DFT results

Cu2CdGeTeSe3 (space group Cm), Co on Cu's site, in the growth that favours it most
functional: r²SCAN+rVV10 with HSE06 band edges
remark: further charges may be stable
midgap formation energy: 0.68 eV

In$_{2}$MoO$_{6}$ (space group No. 136), tin-on-indium substitution (SnIn), in the growth that favours it most
functional: r²SCAN with HSE06 band edges
remark: further charges may be stable; Its formation energy is below zero at every Fermi level, so either the crystal takes up this defect in bulk, or a competing phase that would limit it isn't listed
midgap formation energy: -1.46 eV